HfTaC2 in P-4m2 (-1% biaxial strain in the (100) plane) was studied in DFT (PBEsol), where its lattice parameter c equals 4.865 Å, its density equals 11.02 g/cm³, its average nearest-neighbor distance equals 2.087 Å, its min. Ta–1NN distance equals 2.064 Å, its largest Ta–ligand distance in the first coordination shell equals 2.073 Å and its ε_⊥ (normal to the (100) plane) equals 1.013 %. In the lab, unstrained Ta0.5Hf0.5C (alloy, rock salt, Fm-3m) shows a density of 13.6 g/cm³ (X-ray diffraction).

ordered Ga0.5Al0.5Sb in P3m1 (-3% biaxial strain in the (11-20) plane) was studied in DFT (PBE) (remark: without LO-TO splitting), where its highest-frequency Γ mode without LO–TO splitting equals 325 cm^-1.